DFT results

compound, case, method, remark, result
hydrogenated amorphous silicon carbonitride (SiCN:H) with 21% H (modelled as Si46N32C26H28), "one HCl molecule, at one cell's bottleneck, in a ring of 10 Si, 6 C and 4 N atoms, centred 1.77 Å from the nearest atom of the undisturbed glass, closest contact H to H 1.42 Å", PBE0-D3(BJ) on r2SCAN+rVV10 geometries, "not checked against measurements; the glass is a bond-switching model; for the intact gas, which may also react with the glass; counted from a lower form of the glass", "diffusion barrier (highest point on the lowest-barrier path through the glass, relative to the lowest-energy site) 1.41 eV"
amorphous GeS2, one Ne atom, r2SCAN on r2SCAN+rVV10 geometries, "not checked against measurements; a learned potential made the glass; in some cells the top is approximate, as no saddle converged, or a lower site may be missing, or the barrier is only a lower bound for its path", "diffusion energy barrier ΔE_diff (top of the easiest pathway through the glass, with the lowest-energy site as zero), median value for 5 cells 0.31 eV"